Calculated properties

crystal  symmetry  method  incompressibility [GPa]
HfSc2Ga4  Immm  SevenNet-0 (machine-learned potential)  100
Fe2CoPd  P-6m2  MACE-MPA-0 (machine-learned potential)  154